With MACE-MPA-0 (machine-learned potential), we obtain for Rh6CoCuGa8 (space group I4/mmm) an energy of mixing ΔE_mix (reference states: Rh3CoGa4 and Rh3CuGa4, both in space group P4/mmm) of 4.819 meV/atom.
With HSE06+D3(BJ), we obtain for BiSF (space group Pnma) a calculated maximum gap around the Fermi energy of 2.724 eV and a calculated HOMO-LUMO energy gap ΔEHL of 2.724 eV.
Calculations on the (010) W5Ag surface (space group Cmmm) (13.9 Å film) with r2SCAN+SOC yield a surface energy γ of 4.4 J/m2.
Calculations on the (110) surface of Ru2AlSi (space group P4/mmm) (4.1 Å film) with rVV10 yield a calculated E_gap of 0.0 eV.
With HSE03, we obtain for the (100) MgIrGe surface (space group P4/nmm) (12.2 Å film) a calculated E_gap of 0.0 eV.
With r2SCAN, we obtain for RuCo2PtAl4 (space group R-3m) a volume per atom of 13 A^3/atom.
Calculations on Y5Ge3 (space group P63/mcm) with PBEsol yield an electronic density of states near the Fermi level (within about 0.4 eV) of 0.638 states/eV per atom.
Calculations on RaIrPtO6 (space group P312) with r2SCAN yield a maximum local spin moment of 1.357 Bohr magnetons.
With PBEsol, we obtain for a neutral interstitial nitrogen atom in BaAgGa6 (space group P4/mmm) (32-atom cell) (remark: doubtful: the average over energy may be far from the value at the Fermi level itself, and can even change the other way) an electronic density of states near the Fermi level (within about 0.4 eV) of 0.283 states/eV per atom.
Calculations on gallium substituting for copper in a sheet of Cu2CrSe4 (1 in 8) with HISS (remark: doubtful) yield a calculated maximum gap around the Fermi energy of 0.635 eV and a calculated HOMO-LUMO energy gap ΔEHL of 0.464 eV.
With PBEsol, we obtain for the (001) ScAg2Zn surface (space group Cmcm) (4.6 Å film) a surface energy γ of 1.2 J/m2.
Calculations on boron substituting for aluminum in NiAs-type aluminum arsenide (space group P63/mmc) (1 in 18) with BEEF-vdW yield an electronic density of states near the Fermi level (within about 0.4 eV) of 0.230 states/eV per atom.
With PET-OMAD-S (machine-learned potential), we obtain for the (100) AgZnGa surface (space group I4mm) (12.1 Å film) a surface energy γ of 0.8 J/m2.
With MVS, we obtain for the (110) AuAgIn surface (space group I4mm) (10.1 Å film) (remark: doubtful) an electron work function of 4.4 eV.
With N12-SX, we obtain for the (11-20) surface of MgBe2Zn2S5 (space group R3m) (3.7 Å film) a calculated E_gap of 4.5 eV.
With optB86b-vdW, we obtain for the (11-20) MgCu2Se2 surface (space group R-3m) (7.8 Å film) a VBM depth below vacuum of 5.1 eV.